First-principles data

When Sc₅Hf₃N₈ in R-3m, rhombohedral is calculated with r2SCAN meta-GGA, the wavelength of the dip in reflectivity is 530 nm and the R_min at the reflectivity dip is 1 %. We ran r2SCAN meta-GGA on Sc₄RuGa₃ in Pmm2, orthorhombic and found that its wavelength of the dip in reflectivity is 470 nm and its R_min at the reflectivity dip is 44 %. We ran r2SCAN meta-GGA on Ti₃PS₃ in I4₁32, cubic and found that its wavelength of the dip in reflectivity is 430 nm and its R_min at the reflectivity dip is 28 %. When HfNiC in P-62m, hexagonal is calculated with r2SCAN meta-GGA, the wavelength of the dip in reflectivity is 460 nm and the R_min at the reflectivity dip is 40 %. We ran r2SCAN meta-GGA on AlB2-type ThAl₂ and found that its wavelength of the dip in reflectivity is 550 nm and its R_min at the reflectivity dip is 57 %. When Mg₃ZrAg₄ in P4/mmm, tetragonal is calculated with r2SCAN meta-GGA, the wavelength of the dip in reflectivity is 610 nm and the R_min at the reflectivity dip is 55 %. We ran r2SCAN meta-GGA on RhAuSn₄ in P4/mmm, tetragonal and found that its wavelength of the dip in reflectivity is 450 nm and its R_min at the reflectivity dip is 54 %. When V₉Ir in C2/m, monoclinic is calculated with r2SCAN meta-GGA, the wavelength of the dip in reflectivity is 440 nm and the R_min at the reflectivity dip is 53 %. When LiPdAu2O4 in C2/m is calculated with r2SCAN meta-GGA, the wavelength of the dip in reflectivity is 420 nm and the R_min at the reflectivity dip is 30 %. When AmMg₃P₃ in P6₃/mmc, hexagonal is calculated with r2SCAN meta-GGA, the wavelength of the dip in reflectivity is 550 nm and the R_min at the reflectivity dip is 20 %. We ran r2SCAN meta-GGA on LaYAl in I4mm and found that its wavelength of the dip in reflectivity is 430 nm and its R_min at the reflectivity dip is 49 %. When Sr₄InS₅ in I4, tetragonal is calculated with r2SCAN+rVV10, the wavelength of the dip in reflectivity is 400 nm and the R_min at the reflectivity dip is 17 %. We ran r2SCAN meta-GGA on YNbRu₂ in Fm-3m, cubic and found that its wavelength of the dip in reflectivity is 430 nm and its R_min at the reflectivity dip is 49 %. When CuP₄ in P2₁/c, monoclinic is calculated with r2SCAN meta-GGA, the wavelength of the dip in reflectivity is 720 nm and the R_min at the reflectivity dip is 30 %. We ran r2SCAN meta-GGA on Zn₅In in C2/m, monoclinic and found that its wavelength of the dip in reflectivity is 670 nm and its R_min at the reflectivity dip is 74 %. When Y₈GeP₃Te₃ in R-3m, rhombohedral is calculated with r2SCAN+rVV10, the wavelength of the dip in reflectivity is 670 nm and the R_min at the reflectivity dip is 27 %. When Nb3Te2 in P21/m is calculated with r2SCAN meta-GGA, the wavelength of the dip in reflectivity is 410 nm and the R_min at the reflectivity dip is 45 %. When Ti5NbRh6 in Immm is calculated with r2SCAN meta-GGA, the wavelength of the dip in reflectivity is 470 nm and the R_min at the reflectivity dip is 51 %. We ran r2SCAN meta-GGA on YPdAl₃ in Pnma, orthorhombic and found that its wavelength of the dip in reflectivity is 480 nm and its R_min at the reflectivity dip is 48 %. We ran r2SCAN meta-GGA on Sr₂AgAu₃In₄ in P-4m2, tetragonal and found that its wavelength of the dip in reflectivity is 740 nm and its R_min at the reflectivity dip is 63 %. When YScCS in R3m, rhombohedral is calculated with r2SCAN meta-GGA, the wavelength of the dip in reflectivity is 410 nm and the R_min at the reflectivity dip is 25 %. When Y₅PSe₄ in I4/mmm, tetragonal is calculated with r2SCAN meta-GGA, the wavelength of the dip in reflectivity is 450 nm and the R_min at the reflectivity dip is 14 %. We ran r2SCAN meta-GGA on La₄AuO₇ in C2/m, monoclinic and found that its wavelength of the dip in reflectivity is 660 nm and its R_min at the reflectivity dip is 11 %. When Y₃RuIn₃Si₂ in P-62m, hexagonal is calculated with r2SCAN meta-GGA, the wavelength of the dip in reflectivity is 560 nm and the R_min at the reflectivity dip is 45 %.